Calculated properties

We ran r²SCAN on Sb-site-doped AlSb (F-43m) with 5.4×10²⁰ Te atoms per cm³ (3.12% of that sublattice) (periodic array of neutral dopants, at the undoped r2SCAN+rVV10 lattice, no spin-orbit coupling) (remark: the same calculation in HSE06 missed its lab check) and found that its computed doped-minus-undoped band gap difference using the host-like band edges is 0.002 eV. When crystalline InP (F-43m) containing 6.25 Y_In impurities per hundred In sites (1.2×10²¹ cm⁻³) (periodic array of neutral dopants, at the undoped r2SCAN+rVV10 lattice, no spin-orbit coupling) is calculated with LAK on r2SCAN geometries (remark: the same calculation in HSE06 missed its lab check), the computed doped-minus-undoped band gap difference using the host-like band edges is 0.242 eV. When Ga-site-doped GaAs (F-43m) with 6.9×10²⁰ Al atoms per cm³ (3.12% of that sublattice) (periodic array of neutral dopants, at the undoped r2SCAN lattice, no spin-orbit coupling) is calculated with r²SCAN (remark: the same calculation in HSE06 missed its lab check), the computed doped-minus-undoped band gap difference using the host-like band edges is 0.044 eV. We ran LAK on r2SCAN geometries on ZnO (P63mc) with As on 2.78% of the Zn sites (1.2×10²¹ cm⁻³) (periodic array of neutral dopants, at the undoped r2SCAN lattice, site symmetry m, no spin-orbit coupling) (remark: the same calculation in HSE06 missed its lab check; another form is close in energy, and other methods may prefer it) and found that its computed doped-minus-undoped band gap difference using the host-like band edges is 0.261 eV. When B-site-doped BP (F-43m) with 6.7×10²⁰ Ge atoms per cm³ (1.56% of that sublattice) (periodic array of neutral dopants, at the undoped r2SCAN lattice, no spin-orbit coupling) is calculated with HSE06 on r2SCAN geometries (remark: this method missed its lab check), the computed doped-minus-undoped band gap difference using the host-like band edges is -0.072 eV. When chlorine-doped α-Ga2O3 (R-3c), 2.08% O-site substitution, 1.3×10²¹ cm⁻³ (periodic array of neutral dopants, at the undoped r2SCAN lattice, no spin-orbit coupling) is calculated with LAK on r2SCAN geometries (remark: the same calculation in HSE06 missed its lab check), the computed doped-minus-undoped band gap difference using the host-like band edges is 0.039 eV. When Zn2SnO4 (P4122) with Si on 12.5% of the Sn sites (1.5×10²¹ cm⁻³) (periodic array of neutral dopants, at the undoped r2SCAN lattice, no spin-orbit coupling) is calculated with r²SCAN (remark: the same calculation in HSE06 missed its lab check; other states lie between the host-like edges), the computed doped-minus-undoped band gap difference using the host-like band edges is 0.000 eV. We ran LAK on r2SCAN geometries on Pmc2₁ MgZnO2 with an Nb-for-Zn substitution level of 3.12% (6.6×10²⁰ cm⁻³) (ordered alloy, periodic array of neutral dopants, at the undoped r2SCAN lattice, no spin-orbit coupling) (remark: the same calculation in HSE06 missed its lab check) and found that its computed doped-minus-undoped band gap difference using the host-like band edges is 0.004 eV.